Computed values

Tetrakis(dimethylamido)hafnium adsorbed on a full inhibitor layer of FC6H4NH2 (bound by FC6H4NH2 + OH* → C6H5NF* + H2O; 3.3 per nm²), less one molecule per cell, on amorphous HfO2 with 6.7 OH per nm² (1.19 nm² cell) was studied in optB88-vdW//r2SCAN+rVV10 (remark: not checked against measurements; one patch of a glass that a learned potential made), where its E$_{ads}$ of the molecule (negative = bound) equals -1.42 eV.